Simulation summary

the Wannier-Mott model (on r²SCAN's masses and permittivity) predicts that orthorhombic silicon diarsenide has a Wannier-Mott exciton binding energy of 0.033 eV and a Wannier exciton Bohr radius a$_{X}$ of 21.1 Å.